According to r²SCAN+rVV10, a Ga atom (in ClGa; bonded to Cl, and to 3 Co of the surface) of reacted GaCl3 (split into ClGa (on Co) and 2 × Cl (on Co)) on pristine Co(0001) (surface coverage 1.19 nm⁻²) (remark: other products may be lower) has a d(Ga–Cl) of 2.12 Å, a length of the shortest bond from gallium to surface cobalt of 2.40 Å, a distance from Ga to the farthest surface Co atom bonded to it of 2.41 Å and a vertical offset Δz from the highest non-H atom of the pre-adsorption surface of 1.9 Å.